DFT results

r2SCAN+rVV10 gives the Mo(111)/Pd13Te3(111) interface a work of separation of 4.77 J/m², a shortest distance across the interface of 2.65 Å and a work function difference (Mo minus Pd13Te3) of -0.67 eV.
r2SCAN+rVV10 gives Na(110) in contact with ZrO2(001) (tetragonal zirconia type) an interfacial separation of 1.61 Å.
r2SCAN predicts that Al substituting for Si at the TiSi(101)/Si(001) interface (0.84×10¹⁴ per cm²) (remark: an idealized interface; this method failed its lab check) has a ΔE_seg (bulk Si → interface) of -1.23 eV, an energy of segregation to the interface from within TiSi of -1.01 eV and a ΔφBn, doped minus clean interface of 0.05 eV.
r2SCAN+rVV10 gives the TmTl(100)/4H SiC(11-20) interface (remark: this method failed a lab check: work of separation) a work of separation of 3.90 J/m².
r2SCAN with HSE06 band edges predicts that an YGa2/AlGaN2(000-1) Schottky contact (remark: this method failed its lab check) has an n-SBH of 1.63 eV and a p-SBH of 2.55 eV.
r2SCAN+rVV10 with HSE06 band edges predicts that F-43m InP(110) on R-3m BaTiF6(01-12) has a VBO (InP − BaTiF6) of 5.31 eV and a CBO (InP − BaTiF6) of 0.05 eV.
r2SCAN gives an a-Si0.6B0.4O1.8/4H-SiC gate stack (remark: a learned potential made the glass) a density ρ of the insulating film of 1.946 g/cm3 and an ion-clamped dielectric constant of the insulator of 2.038.
r2SCAN gives an YRh5/Si(110) Schottky contact a specific interface energy γi of -3.61 J/m².
HSE06 + spin-orbit coupling predicts that the In0.25Al0.75As0.875Sb0.125–InAs heterointerface, strained to InP (001) has a CBO (InAs − In0.25Al0.75As0.875Sb0.125) of -1.011 eV, a VBO (In0.25Al0.75As0.875Sb0.125 − InAs) of -0.325 eV, a computed bandgap of In0.25Al0.75As0.875Sb0.125 of 1.655 eV and a computed bandgap of InAs of 0.319 eV.
r2SCAN+rVV10 predicts that the Ni(111)/BP(111)B interface has a shortest distance across the interface of 1.92 Å and a potential step due to the interface dipole of 0.35 eV.
r2SCAN+rVV10 predicts that the Co2B(101)/CaS(100) interface has a shortest distance across the interface of 2.27 Å and a potential step due to the interface dipole of 1.25 eV.
r2SCAN with HSE06 band edges predicts that a NbPtSi/c-BN(001) Schottky contact (remark: this method failed its lab check) has an n-SBH of 3.16 eV and a p-SBH of 2.62 eV.
r2SCAN predicts that a Zr6FeAl2/6H-SiC(0001) Schottky contact has a specific interface energy γi of 1.71 J/m².
r2SCAN+rVV10 gives the Ta2AlC(0001)/BeO(0001)A interface (remark: this method failed a lab check: work of separation) a work of separation of 2.85 J/m².
r2SCAN+rVV10 with HSE06 band edges predicts that tetragonal BaTiO3(100) contacted by Fe3O4(100) (remark: this method failed a lab check: a barrier's change between two metals on one substrate) has an n-SBH of 0.15 eV and a p-SBH of 3.13 eV.
r2SCAN+rVV10 with HSE06 band edges gives CuBSe2(110)/ScBO3(10-14) a VBO (CuBSe2 − ScBO3) of 3.64 eV and a CBO (CuBSe2 − ScBO3) of -0.34 eV.
r2SCAN+rVV10 gives the LiTl(110)/CeO2(111) interface a shortest distance across the interface of 1.83 Å and a potential step due to the interface dipole of -0.77 eV.
r2SCAN with HSE06 band edges gives a ZrB12/CdS(000-1) Schottky contact (remark: this method failed its lab check) an n-SBH of -0.11 eV and a p-SBH of 2.28 eV.
r2SCAN with HSE06 band edges predicts that a NiSb/c-BN(110) Schottky contact (remark: this method failed its lab check) has an n-SBH of 2.72 eV and a p-SBH of 3.06 eV.
r2SCAN+rVV10 gives the TaAs2(20-1)/Sr3SiO(100) interface (remark: this method failed a lab check: work of separation) a work of separation of 1.38 J/m².
r2SCAN with HSE06 band edges predicts that a RhSb/SiGe(100) Schottky contact (remark: this method failed its lab check) has an n-SBH of 0.73 eV and a p-SBH of 0.30 eV.
r2SCAN+rVV10 gives the Hf(0001)/MnPt(101) interface a work of separation of 4.18 J/m², a shortest distance across the interface of 2.60 Å and a work function difference (Hf minus MnPt) of -0.38 eV.
r2SCAN+rVV10 with HSE06 band edges predicts that F-43m LiAlGe(110) on P63/mmc BN(0001) has a VBO (LiAlGe − BN) of 3.13 eV and a CBO (LiAlGe − BN) of -2.06 eV.
r2SCAN with HSE06 band edges gives crystalline Nb3Zn/a-ZrO2, interfacial oxygen 4.5 nm⁻² (remark: a learned potential made the glass; doubtful) a p-SBH of 3.979 eV.
r2SCAN+rVV10 with HSE06 band edges gives cubic BN(110) contacted by monoclinic MoO2(10-1) (remark: this method failed a lab check: a barrier's change between two metals on one substrate) an n-SBH of 4.22 eV and a p-SBH of 1.57 eV.
r2SCAN+rVV10 predicts that the TiH2(101)/Pb(111) interface has a work of separation of 0.97 J/m², a shortest distance across the interface of 2.39 Å and a work function difference (TiH2 minus Pb) of 0.65 eV.
a dielectric-dependent hybrid + spin-orbit coupling predicts that AgNbO3/SrSn0.5Ti0.5O3 on KTaO3(001) has a VBO (AgNbO3 − SrSn0.5Ti0.5O3) of 1.123 eV, a computed bandgap of AgNbO3 of 2.241 eV and a computed bandgap of SrSn0.5Ti0.5O3 of 5.191 eV.
r2SCAN+rVV10 gives the monoclinic Al2O3(100)/CuGaTe2(103) interface a work of separation of 0.31 J/m², a shortest distance across the interface of 2.03 Å and a potential step due to the interface dipole of -0.34 eV.
r2SCAN+rVV10 predicts that P21/c SrNb2O6(010) on P4/nmm BiOF(001) has a work of separation of 0.97 J/m², a shortest distance across the interface of 2.19 Å and a potential step due to the interface dipole of 0.27 eV.
r2SCAN predicts that interstitial chlorine at a graded SiO2/Si(110) interface (0.8×10¹⁴ per cm²) (remark: an idealized interface; this method failed its lab check) has a ΔE_seg (bulk Si → interface) of -3.12 eV and a ΔV_dopant (electron energy, SiO2 − Si) of 0.13 eV.
r2SCAN with HSE06 band edges gives crystalline Nb3MoC4/a-HfSiO4, interfacial oxygen 7 nm⁻² (remark: a learned potential made the glass; doubtful) a p-SBH of 4.012 eV.
r2SCAN with HSE06 band edges predicts that AuAl2 on BeTe(110) (remark: this method failed a lab check: a barrier's change between two contacts on one III–V crystal; this method failed a lab check: a barrier's change between two nitrides or other such compounds on Si or Ge) has an n-SBH of 2.10 eV and a p-SBH of 0.31 eV.